First-principles data

fergusonite NbLuO₄ (temperature: 300) was studied in Boltzmann equation in PET-MAD, on a structure that the potential relaxed and DFT didn't, where its average phonon thermal conductivity at room temperature from Boltzmann transport with an ML potential equals 4.97 W/m·K, its κL along the highest-κL direction (BTE, MLIP, 300 K) equals 5.72 W/m·K, its lowest directional lattice thermal conductivity at room temperature from the Boltzmann transport equation with a machine-learning interatomic potential equals 3.97 W/m·K, its lattice thermal conductivity anisotropy ratio κ_max/κ_min at room temperature (BTE, machine-learned potential) equals 1.44, its isotopically pure mean κL at room temperature (MLIP, BTE) equals 4.97 W/m·K and its average fractional linewidth Γ/ω at room temperature from the phonon BTE with an ML potential equals 2.5 %. trigonal InMgN (P3̄m1) was studied in r2SCAN+rVV10, where its total solar absorptance of a smooth, flat surface equals 42 %, its quasi-static Q_LSPR (−ε1/ε2) at 633 nm equals 0.57 and its R at 633 nm equals 62 %. monoclinic Y₂S₃ (C2/m) was studied in r²SCAN, where its net magnetization equals 0.00 μ_B/atom. monoclinic Na₂B₂F₄H₄ (C2) was studied in r²SCAN, where its ρ equals 1.96 g/cm^3, its formation energy ΔEcp relative to the most competing phases equals 12 meV atom⁻¹ and its cohesive energy equals 4.05 eV per atom. rhombohedral PaDyN₂ (R3̄m) was studied in PBEsol, Reuss's bound at 300 K, where its BR (300 K, PBEsol) equals 193 GPa. Within r²SCAN, rhombohedral Be₉N (R3̄m) is found to have an enthalpy of formation of -0.02 eV per atom. orthorhombic PdNbSi (Pnma) was studied in GGA-PBE, where its ρ equals 8.23 g/cm^3, its formation energy ΔEcp relative to the most competing phases equals -22 meV atom⁻¹, its cohesive energy equals 5.78 eV per atom and its density of states at the Fermi level equals 0.59 per eV per atom. cubic Cu₇Pt (Fm3̄m) was studied in r2SCAN+rVV10, where its hyperbolic bandwidth equals 0.00 eV, its chroma √(a*² + b*²) equals 6, its L* equals 87, its a* value equals -1, its CIE b* equals 6 and its plasma energy (minimum over polarisation directions) equals 6.22 eV. tetragonal Sn₂CdMgP₄ (I4̄) was studied in HSE, where its average volume per atom equals 25.2 Å3/atom. Within r²SCAN, CoPtBe2 (Fm-3m) is found to have an enthalpy of formation of -0.56 eV per atom. Within HSE, hexagonal AlInO₃ (P6₃/mmc) is found to have a computed band gap Eg of 4.06 eV. Within r²SCAN, tetragonal PbSrS₂ (I4₁/amd) is found to have a ρ of 5.49 g/cm^3 and a cohesive energy of 4.20 eV per atom. Within strained cells' levels (r2SCAN, without spin-orbit coupling), Rb2Pd3S4 (Fddd) is found to have a DP constant for holes of 1.2 eV. Within r²SCAN, tetragonal Al₅ZnTi₂ (I4/mmm) is found to have an intrinsic resistivity at 300 K of 11.2 uOhm cm. hexagonal Hf₂CAs (P6₃/mmc) was studied in r²SCAN, where its average volume per atom equals 15.8 Å3/atom. orthorhombic InTeBr (Pnnm) was studied in HSE, where its computed minimum direct band gap equals 2.42 eV.